NbAuAl2 in P4/mmm by HSE06 => lowest optical-branch frequency at the BZ center (negative for an imaginary mode) 79.40 1/cm
NbGaF₆ in No. 149, +1.6% (0001) biaxial strain, out-of-plane dimension fixed by r2SCAN (remark: doubtful: it relaxed to a cell whose proportions differ from the given one's by over 8%) => lowest optical-branch frequency at the BZ center (negative for an imaginary mode) -58.38 1/cm, one-third of the trace of the high-frequency dielectric tensor 2.466, static refractive index n(0) averaged over directions 1.571, birefringence n∥ − n⊥ relative to the optic axis 0.063
HfZrO₄ in No. 65 by r2SCAN => lowest optical-branch frequency at the BZ center (negative for an imaginary mode) 113.8 1/cm, κl,avg (300 K) 20.33 W/(m K), isotopically pure lattice thermal conductivity κ_pure at 300 K, averaged over x, y and z 20.54 W/(m K)
LaSc₂Ga₃ in No. 123 by HSE06 => lowest optical-branch frequency at the BZ center (negative for an imaginary mode) 77.20 1/cm
Zn₂Si₂PAs₃ in No. 5 by r2SCAN+D4 => lowest optical-branch frequency at the BZ center (negative for an imaginary mode) 85.66 1/cm, one-third of the trace of the high-frequency dielectric tensor 10.53, static refractive index n(0) averaged over directions 3.244
infinite-layer SrCuO₂ in No. 123, +1.6% (001) biaxial strain, out-of-plane dimension fixed by LDA => lowest optical-branch frequency at the BZ center (negative for an imaginary mode) 148.0 1/cm
Ga3AlAsBi3 in Pmm2 by PET-OMat-S (machine-learned potential) (remark: metallic, and in good metals electrons carry most of the heat; the lattice part leaves out scattering by electrons, so may be too high) => lowest optical-branch frequency at the BZ center (negative for an imaginary mode) 29.95 1/cm, κl,avg (300 K) 5.954 W/(m K), isotopically pure lattice thermal conductivity κ_pure at 300 K, averaged over x, y and z 5.970 W/(m K)
CaNi₃ZnAl in No. 10 by MACE-MPA-0 (machine-learned potential) => lowest optical-branch frequency at the BZ center (negative for an imaginary mode) 106.1 1/cm
AuCdGaTe3 in Cm by r2SCAN => lowest optical-branch frequency at the BZ center (negative for an imaginary mode) 20.64 1/cm
YAgAu₂ in No. 123 by HSE06 => lowest optical-branch frequency at the BZ center (negative for an imaginary mode) 29.66 1/cm
Ba₂CuZn in No. 160, under 3 GPa by SevenNet-l3i5 (machine-learned potential) => lowest optical-branch frequency at the BZ center (negative for an imaginary mode) 57.12 1/cm
V₂TiSiC₄ in No. 156, +2.25% strain along [0001], no Poisson relaxation by PBEsol => lowest optical-branch frequency at the BZ center (negative for an imaginary mode) 92.50 1/cm
Cu₃Ir₄Sn₂ in No. 164 by PBEsol => lowest optical-branch frequency at the BZ center (negative for an imaginary mode) 56.08 1/cm
Sn₃InO in No. 221, ε_biax = +1% in the (001) plane by r2SCAN => lowest optical-branch frequency at the BZ center (negative for an imaginary mode) -221.1 1/cm
Hg₃Zn₂SeTe₄ in No. 160 by PET-OMAD-S (machine-learned potential) => lowest optical-branch frequency at the BZ center (negative for an imaginary mode) 16.04 1/cm
Ba₂AuIn₃ in No. 8, +3% (001) biaxial strain, out-of-plane dimension fixed by CHGNet 0.3.0 (machine-learned potential) => lowest optical-branch frequency at the BZ center (negative for an imaginary mode) 23.60 1/cm
NbCrCo in Imma, at 3 GPa by PET-OMat-S (machine-learned potential) => lowest optical-branch frequency at the BZ center (negative for an imaginary mode) 121.9 1/cm
MgHfPtZn in No. 216 by optPBE-vdW => lowest optical-branch frequency at the BZ center (negative for an imaginary mode) 92.95 1/cm
SrAu₂Si₂ in No. 139, using the LaAu₂Si₂ cell parameters by r2SCAN => lowest optical-branch frequency at the BZ center (negative for an imaginary mode) 51.79 1/cm
Fr₂WOCl₅ in No. 107 by PBEsol => lowest optical-branch frequency at the BZ center (negative for an imaginary mode) 22.78 1/cm
Ba2SnO4 in Pbam by PBEsol => lowest optical-branch frequency at the BZ center (negative for an imaginary mode) 65.06 1/cm, one-third of the trace of the high-frequency dielectric tensor 4.447, κl,avg (300 K) 5.010 W/(m K), isotopically pure lattice thermal conductivity κ_pure at 300 K, averaged over x, y and z 5.029 W/(m K), static refractive index n(0) averaged over directions 2.109
BeMgGe2As4 in I-42m by r2SCAN => lowest optical-branch frequency at the BZ center (negative for an imaginary mode) 86.84 1/cm
IrZnCuGa in F-43m by PBEsol => lowest optical-branch frequency at the BZ center (negative for an imaginary mode) 120.9 1/cm
CaZnOS in No. 186 by HSE06 => lowest optical-branch frequency at the BZ center (negative for an imaginary mode) 68.15 1/cm
MgCdSSe in No. 25, ε_biax = -0.8% in the (010) plane by r2SCAN => lowest optical-branch frequency at the BZ center (negative for an imaginary mode) 66.19 1/cm, κl,avg (300 K) 9.363 W/(m K), isotopically pure lattice thermal conductivity κ_pure at 300 K, averaged over x, y and z 9.724 W/(m K)
MoN in P63/mmc by vdW-DF3-opt1 => lowest optical-branch frequency at the BZ center (negative for an imaginary mode) 114.4 1/cm
TaNbAs₄ in No. 8, uniaxially strained by -3% along [001] by MACE-MPA-0 (machine-learned potential) => lowest optical-branch frequency at the BZ center (negative for an imaginary mode) 113.6 1/cm
InAsSb₂Se₂Te₄ in No. 6 by r2SCAN+D3(BJ) => lowest optical-branch frequency at the BZ center (negative for an imaginary mode) -59.24 1/cm
BaSrCdAs2 in Cmc21 by HSEsol => lowest optical-branch frequency at the BZ center (negative for an imaginary mode) 63.47 1/cm
Ba₂PtSi in No. 160 by PBEsol => lowest optical-branch frequency at the BZ center (negative for an imaginary mode) 60.38 1/cm, ab-plane electron-phonon resistivity at 300 K 64.59 uOhm cm, phonon-limited electrical resistivity ρc at 300 K 130.2 uOhm cm, λ 0.642, electron mean free path λ (300 K) 5.732 nm
Ni₂AuSn₂ in No. 156 by BLYP => lowest optical-branch frequency at the BZ center (negative for an imaginary mode) 33.13 1/cm
Nb₄Mo₃Pt in No. 47, ε_biax = +1.5% in the (001) plane by r2SCAN => lowest optical-branch frequency at the BZ center (negative for an imaginary mode) 79.49 1/cm